With transition-state theory on optB88-vdW//r²SCAN+rVV10, we obtain for 1,2-ethanedithiol adsorbed on methylated amorphous SiO2 (a model of SiOCH), with 2.8 Si-CH3 and 1.4 OH per nm² (1.45 nm² cell, gas at 10 Pa) (remark: not checked against measurements; one patch of a glass that a learned potential made; the slab may have a lower form) a log10 of the equilibrium site occupancy (fraction of sites) by the intact molecule at 250 °C, neglecting reactions of -3.6.
Calculations on benzotriazole adsorbed on a-HfO<sub>2</sub> with an OH site density of 6.7 sites/nm² (1.19 nm² cell, gas at 10 Pa) with transition-state theory on ωB97M-V//r²SCAN+rVV10 (remark: not checked against measurements; one patch of a glass that a learned potential made) yield a log10 of the equilibrium site occupancy (fraction of sites) by the intact molecule at 250 °C, neglecting reactions of -0.1.
Calculations on bis(ethylbenzene)molybdenum adsorbed on a full inhibitor layer of acetic acid (bound by AcOH → C2H3O2* + ½ H2; 7.4 per nm²) on bare W(110) surface (1.48 nm² cell, gas at 10 Pa) with transition-state theory on r²SCAN+rVV10 (remark: not checked against measurements; with estimated vibrations) yield a log10 of the equilibrium site occupancy (fraction of sites) by the intact molecule at 250 °C, neglecting reactions of -8.1.
With transition-state theory on rev-vdW-DF2//r²SCAN+rVV10, we obtain for HfCl4 adsorbed on Mo(110) surface covered by half a monolayer of oxygen on triply coordinated sites in a (2×1) pattern (1.12 nm² cell, gas at 10 Pa) (remark: not checked against measurements) a log10 of the equilibrium site occupancy (fraction of sites) by the intact molecule at 250 °C, neglecting reactions of 0.0.
Calculations on MoO2Cl2 adsorbed on a full inhibitor layer of isopropanol (bound by iPrOH + OH* → C3H7O* + H2O; 3.6 per nm²), less one molecule per cell, on a-Al<sub>2</sub>O<sub>3</sub> with an OH site density of 7.2 sites/nm² (1.11 nm² cell, gas at 10 Pa) with transition-state theory on optB88-vdW//r²SCAN+rVV10 (remark: not checked against measurements; one patch of a glass that a learned potential made; the slab has a lower form; with estimated vibrations) yield a log10 of the equilibrium site occupancy (fraction of sites) by the intact molecule at 400 °C, neglecting reactions of -4.5.
Calculations on aniline adsorbed on wurtzite CoO(0001) with 5.7 bridging OH per nm² (a model of cobalt's native oxide) (1.40 nm² cell, gas at 10 Pa) with transition-state theory on rev-vdW-DF2//r²SCAN+rVV10 (remark: not checked against measurements; includes a rearrangement of the surface; this method nearly closes the oxide's gap) yield a log10 of the equilibrium site occupancy (fraction of sites) by the intact molecule at 250 °C, neglecting reactions of -0.9.
With transition-state theory on ωB97M-V//r²SCAN+rVV10, we obtain for tricarbonyl(cycloheptatriene)molybdenum adsorbed on a full inhibitor layer of butanal (bound by butanal → C4H8O*; 0.9 per nm²) on amorphous Si3N4 with 4.3 NH2 and 4.3 NH per nm² (1.16 nm² cell, gas at 10 Pa) (remark: not checked against measurements; one patch of a glass that a learned potential made; the slab has a lower form; with estimated vibrations) a log10 of the equilibrium site occupancy (fraction of sites) by the intact molecule at 250 °C, neglecting reactions of -5.5.
With transition-state theory on rev-vdW-DF2//r²SCAN+rVV10, we obtain for RuO4 adsorbed on a full inhibitor layer of iodoethane (bound by EtI → C2H4* + I* + ½ H2; 2.5 per nm²), less one molecule per cell, on bare Ru(0001) surface (1.57 nm² cell, gas at 10 Pa) (remark: not checked against measurements; with estimated vibrations) a log10 of the equilibrium site occupancy (fraction of sites) by the intact molecule at 250 °C, neglecting reactions of 0.0.
Calculations on MoOF4 adsorbed on bare Cu(111) surface (0.88 nm² cell, gas at 10 Pa) with transition-state theory on optB88-vdW//r²SCAN+rVV10 (remark: not checked against measurements) yield a log10 of the equilibrium site occupancy (fraction of sites) by the intact molecule at 250 °C, neglecting reactions of -5.8.
Calculations on MoCl5 adsorbed on a full inhibitor layer of butylphosphonic acid (bound by BuPO3H2 → PC4H10O3* + ½ H2; 5.6 per nm²), less one molecule per cell, on bare TiN(100) (1.78 nm² cell, gas at 10 Pa) with transition-state theory on r²SCAN+rVV10 (remark: not checked against measurements; each molecule is taken to wait as the bound ion; the adsorbed precursor is ionized, so this holds only at about one per cell; with estimated vibrations) yield a log10 of the equilibrium site occupancy (fraction of sites) by the intact molecule at 400 °C, neglecting reactions of -0.9.